## orthorhombic ScAg2Zn (Cmcm), (001) facet, t_film = 4.6 Å
PBEsol results
electron work function: 4.1 eV

## tetragonal Zr5Ni2Pt (P-4m2)
SevenNet-0 (machine-learned potential) results
elastic stiffness constant C44: 8.87 GPa
highest Γ-point phonon frequency of the simulation cell: 236.4 cm⁻¹
Poisson's ratio (Hill): 0.418
longitudinal sound speed in the polycrystalline material: 4.055 km/s
speed of sound (shear waves, polycrystal): 1.523 km/s
elastic Debye temperature θ_D: 195.4 K

## orthorhombic Ca2GaSi (Amm2), (010) facet, t_film = 8.8 Å
r2SCAN+D4 results
N(E) within ~0.2 eV of E_F: 0.405 states/eV per atom

## monoclinic PbGe2Br6 (C2/m), freestanding sheet, 3-layer slab
r2SCAN results
remark: doubtful
m_h* (harmonic average over directions): 1.337 m_e

## trigonal NbW3S5Se3 (P3m1)
r2SCAN+D3(BJ) results
N(E) within ~0.4 eV of E_F: 0.200 states/eV per atom

## trigonal ZrTaSeTe3 (P3m1), neutral Te-on-Se antisite, 24-atom simulation cell
r2SCAN+D3(BJ)-ATM results
N(E) within ~0.4 eV of E_F: 0.411 states/eV per atom

## rhombohedral Sc4RuCu2Zn (R-3m), neutral Sc vacancy (next to 4 Cu, 3 Ru, 6 Sc and 1 Zn), 32-site supercell, all Δμ = 0 relative to the elemental phases
HSE06 results
remark: doubtful: it includes the strain energy of another functional's geometry
defect formation enthalpy ΔH_f: 3.1 eV

## CoIn8 (P31m), neutral In vacancy (next to 1 Co and 8 In), 27-atom cell, In-rich
SevenNet-l3i5 (machine-learned potential) results
defect formation enthalpy ΔH_f: 0.3 eV